Simulation summary

Task: estimate the r²SCAN result for the I2 stacking fault on (0001) in InN (P63mc) (under 2% tensile biaxial strain in the plane, repeated every 51 Å) (remark: not checked against measurements).
Answer: calculated bandgap narrowing 0.090 eV, ΔE_VBM (E_VBM minus that of the perfect crystal) 0.088 eV and conduction band offset relative to the perfect crystal (positive upward) -0.002 eV

Task: estimate the transition-state theory on ωB97M-V//r²SCAN+rVV10 result for the reaction NH2* + CF3C2H4SH → C3H4F3S* + NH3 on NH2/NH-terminated amorphous Si3N4 (4.3 NH2/nm², 4.3 NH/nm²) (lateral cell area 1.16 nm², under 10 Pa of gas) (remark: r2SCAN+rVV10 missed its lab check on sticking probabilities; its edge-sharing tetrahedra may be unusually reactive; one patch of a glass that a learned potential made; the slab has a lower form).
Answer: Ea(from adsorbed state, 250 °C) in the Arrhenius rate law 1.02 eV, common logarithm of the forward reaction rate coefficient (per second, from the adsorbed state) at 250 °C 1.9, log10 of the reverse rate constant in s⁻¹ at 250 °C 0.7 and lg of the reactive collision probability at the surface at 250 °C -9.2

Task: estimate the HSE06-D3(BJ)//r²SCAN+rVV10 result for the etch step (*Ge)2(*GeCl)GeCl + MeOH(g) → (*Ge)2(*GeCl)Ge(OCH3) + HCl(g) (MeOH replacing Cl) on (100) germanium with a 2×1 dimer reconstruction and every dimer atom singly Cl-terminated (cell area 1.28 nm²) (remark: its k-points omit Γ, so the gap may be too wide).
Answer: calculated band gap of the thin slab before the reaction step, including surface states 1.69 eV, position of the slab's highest filled level prior to reaction, with the vacuum level set to zero -6.68 eV, position of the slab's lowest empty level prior to reaction, with the vacuum level set to zero -5.00 eV, calculated gap between the highest occupied and lowest unoccupied levels of the thin slab, surface states included, after the step and loss of any gaseous product 1.69 eV, E_HOMO − E_vac of the slab (after the step, any gaseous product desorbed) -6.45 eV and lowest unoccupied eigenvalue of the reacted slab, referenced to the vacuum level, with no gas-phase products present -4.75 eV

Task: estimate the transition-state theory on HSE06-D3(BJ)//r²SCAN+rVV10 result for TiCl4 adsorbed on model native oxide of Cu: Cu2O(100), bridging OH coverage 5.6 per nm² (lateral cell area 1.43 nm², under 10 Pa of gas) (remark: not checked against measurements; includes a rearrangement of the surface).
Answer: base-10 logarithm of the equilibrium fractional coverage of the intact adsorbate at 250 °C, without reactions -1.3

Task: estimate the r²SCAN on r²SCAN+rVV10 geometries result for an F atom (in C5H2F6O2; bonded to C; one of 6 alike) of reacted hexafluoroacetylacetone (enol) (inserted into a surface Si-Si bond) on Si(100)-(2×1) with every dimer capped by one OH and one H, the OH groups aligned on one side of the row (adsorbate coverage of 0.85 per nm²) (remark: other products may be lower).
Answer: F Bader charge (ground state) -0.67 e, Bader charge on F in the core-hole state, including the charge of the hole 0.06 e, increase in the adsorbate's Bader electron population with the core hole (an overestimate of the charge transfer) 0.19 and max–min spread in initial-state F 1s chemical shifts among like atoms 0.26 eV

Q: What does GGA-PBEsol give for TiO2 in the rutile structure (C2 phase, (111) film, biaxial strain of +1%) (remark: not checked against measurements)?
A: The strain energy relative to the unstrained cell is 6.8 meV per formula unit and the mean in-plane stress (positive for tension) is 3.4 GPa.

Task: estimate the r²SCAN + T-matrix and Boltzmann transport result for Ni on the Ga site in zinc-blende gallium arsenide (No. 216) (defect charge -1, spin moment 2 μB, concentration 1·10²⁰ cm⁻³, RTA solution at T = 300 K, neglecting scattering by free electrons and holes) (remark: this method missed its lab check on dopants that give free carriers; the defect's scattering is probably a little low; leaves out scattering by the defect's spin or reorientation).
Answer: vibrational frequency below which modes carry 50% of the phonon heat flux 2.3 THz and cutoff phonon mean free path for 50% accumulation of κ_lat 82 nm

Task: estimate the r²SCAN ΔSCF result for As on the Si site adjacent to Ge on the Si site in quartz (silica) (No. 154) (charge +1, atom: As with 4 O at 1.68 Å, part of the defect) (remark: such values missed their lab check).
Answer: As 3d BE shift referenced to the arsenic-on-silicon defect with charge +1 -0.14 eV, initial-state contribution to the As 3d core-level shift relative to substitutional As on the Si site in charge state +1 -0.11 eV and core-hole screening contribution to the As 3d binding-energy shift with respect to substitutional As_Si with charge +1 -0.03 eV

Task: estimate the B2GP-PLYP-D3(BJ)//ωB97X-D3(BJ) result for the gas-phase dissociative electron attachment e⁻ + NiMe → Ni + CH3⁻ (remark: not checked against measurements; the double hybrid and the other functionals disagree; spin-contaminated).
Answer: thermodynamic energy threshold E_thr at 0 K 1.68 eV

Task: estimate the ωB97M-V/SMD//B3LYP-D4 with 12 explicit outer waters result for [WO3(H3SiO4)]⁻(aq) (tetrahedral, singlet, ligand bound by 1 O, protonated at O ×3; ligand, in any protonation state: silicate).
Answer: total IAO charge on the outer water molecules -0.10 e

Task: estimate the HSE result for an O vacancy–N complex near the amorphous Al2O3/bixbyite In2O3(001) interface (d_int = 1.9 Å (in a-Al2O3, from interface #1)) (remark: one site in one model).
Answer: total spin magnetization in charge state +1 0.00 μB, minimum bond length at the N atom (N–O bond), charge state +1 1.518 Å and q_IAO(N), charge state +1 -0.65 e

Task: estimate the ωB97M-V//ωB97X-D3(BJ) result for the gas-phase fragmentation of the rearranged MoH2F3⁺ cation to F⁺ and neutral MoH2F2 (remark: not checked against measurements; a ground state's spin is unsure).
Answer: E_diss at 0 K 12.97 eV